DFT results

| Formula | Space group | Functional | Result |
|---|---|---|---|
| Li₃PaO₄ | I4/mmm, no. 139 | HSE06 | calculated energy gap 5.0 eV |
| KSi3AsSe5 | Cm | HSE06 | calculated energy gap 2.3 eV |
| Cu₂CdO₂ | I-42d, no. 122 | HSE06 | calculated minimum vertical gap between the valence and conduction bands 1.64 eV |
| SrBiCuOSe₂ | P2₁/m, no. 11 | r²SCAN+rVV10 | formation enthalpy -1.3 eV/atom |